- ZrO2 in the tetragonal P42/nmc structure with Er replacing 6.25% of the cations, charge-balanced by vacancies on 1.56% of the O sites, εxx = εyy = +2% referred to the polar phase's (111) plane, this phase's own lowest-energy orientation, one SQS realization, Zr30Er2O63: r²SCAN+rVV10 (remark: the tetragonal cell is distorted, and is tetragonal only on average) mean Bader charge of Er 2.23 e, mean Bader charge of Zr 2.69 e, mean Bader charge of O -1.35 e